{"compound": "splitting of surface-bound MoO(OH)N into surface-bound MoO2N and one hydrogen adatom on the (001) face of beta-Mo2N terminated by molybdenum and nitrogen", "method": "harmonic transition-state theory on optB88-vdW//rev-vdW-DF2", "remark": "the same calculation in rev-vdW-DF2 missed its lab check on barriers", "log10 of the forward rate constant in s⁻¹ (200 °C)": 0.5, "log10 of the forward rate constant in s⁻¹ (300 °C)": 2.5, "log10 of the forward rate constant in s⁻¹ (400 °C)": 3.9, "log10 of the backward rate constant in s⁻¹ (300 °C, per site at unit coverages)": -1.2}
{"compound": "reaction TiBr4* + Si* → TiBr3* + SiBr* on Si-terminated C54-TiSi2(111) precovered with 8.8 Si per nm²", "system": "1.36 nm² cell", "method": "harmonic transition-state theory on RPBE//rev-vdW-DF2", "remark": "may be too fast, as any rise to the separated fragments isn't counted", "log10 of the forward rate constant in s⁻¹ (200 °C, per site at unit coverages)": 1.1, "log10 of the forward rate constant in s⁻¹ (300 °C, per site at unit coverages)": 3.0, "log10 of the forward rate constant in s⁻¹ (400 °C, per site at unit coverages)": 4.4}
{"compound": "reaction RhO(cod)* → Rh(cod)* + O* on Rh(111)", "system": "cod: 1,5-cyclooctadiene", "method": "harmonic transition-state theory on rev-vdW-DF2", "remark": "this method missed its lab check on barriers", "log10 of the forward rate constant in s⁻¹ (200 °C)": 11.6, "log10 of the forward rate constant in s⁻¹ (300 °C)": 11.8, "log10 of the forward rate constant in s⁻¹ (400 °C)": 11.9, "log10 of the backward rate constant in s⁻¹ (300 °C, per site at unit coverages)": 10.4}
{"compound": "the reaction Hf(MeCp)(NH2)* → Hf(MeCp)(NH)* + H* on Hf/N-terminated HfN(100)", "method": "harmonic transition-state theory on RPBE//rev-vdW-DF2", "remark": "the program warned about an electronic state; the barrier may be too low, as DFT didn't follow the whole path", "log10 of the forward rate constant in s⁻¹ (200 °C)": 5.2, "log10 of the forward rate constant in s⁻¹ (300 °C)": 6.5, "log10 of the forward rate constant in s⁻¹ (400 °C)": 7.4, "log10 of the backward rate constant in s⁻¹ (300 °C, per site at unit coverages)": 2.8}
{"compound": "reaction Ru(chd)(CO)3* + O* → Ru(CO)3* + cyclo[CH(O)CH2CH2CHCHCH]* on Ru(0001)", "system": "chd: 1,3-cyclohexadiene", "method": "harmonic transition-state theory on optB88-vdW//rev-vdW-DF2", "remark": "the same calculation in rev-vdW-DF2 missed its lab check on barriers; only an estimate, as no saddle converged", "log10 of the forward rate constant in s⁻¹ (200 °C, per site at unit coverages)": -9.3, "log10 of the forward rate constant in s⁻¹ (300 °C, per site at unit coverages)": -5.0, "log10 of the forward rate constant in s⁻¹ (400 °C, per site at unit coverages)": -1.9, "log10 of the backward rate constant in s⁻¹ (300 °C, per site at unit coverages)": -4.3}
{"compound": "H-transfer step from adsorbed CCH2CH2C to the Ir(211) surface, CCH2CH2C* → CCH2CHC* + H*", "method": "harmonic transition-state theory on RPBE//rev-vdW-DF2", "log10 of the forward rate constant in s⁻¹ (200 °C)": 2.9, "log10 of the forward rate constant in s⁻¹ (300 °C)": 4.7, "log10 of the forward rate constant in s⁻¹ (400 °C)": 6.0, "log10 of the backward rate constant in s⁻¹ (300 °C, per site at unit coverages)": 2.9}
{"compound": "the reaction Mo((CH3)3CN)2(N(CH3)2)2* → Mo((CH3)3CN)2(CH3NCH2)(N(CH3)2)* + H* on Mo(110) precovered with 9.1 O per nm²", "system": "1.75 nm² cell", "method": "harmonic transition-state theory on r²SCAN+rVV10//rev-vdW-DF2", "remark": "the same calculation in rev-vdW-DF2 missed its lab check on clean surfaces' barriers; the layer rearranges into a higher form than its reference, and a lower one may exist; the barrier may be too high, as the path starts above the reactants' lowest state; may be too fast, as any rise to the separated fragments isn't counted", "log10 of the forward rate constant in s⁻¹ (200 °C)": 7.7, "log10 of the forward rate constant in s⁻¹ (300 °C)": 8.6, "log10 of the forward rate constant in s⁻¹ (400 °C)": 9.3}
{"compound": "the reaction Al(N(CH3)2)3I* → Al(N(CH3)2)3* + I* on Al-terminated γ-TiAl(110)", "method": "harmonic transition-state theory on RPBE//rev-vdW-DF2", "log10 of the forward rate constant in s⁻¹ (200 °C)": 7.1, "log10 of the forward rate constant in s⁻¹ (300 °C)": 8.2, "log10 of the forward rate constant in s⁻¹ (400 °C)": 9.0, "log10 of the backward rate constant in s⁻¹ (300 °C, per site at unit coverages)": 3.7}